Ta3W2C5 (R-3m) (-1.5% biaxial strain in the (0001) plane) was studied in DFT-PBEsol, where its strain-induced change in total energy equals 10.12 meV/atom and its mean biaxial stress (tension positive) equals -10.17 GPa.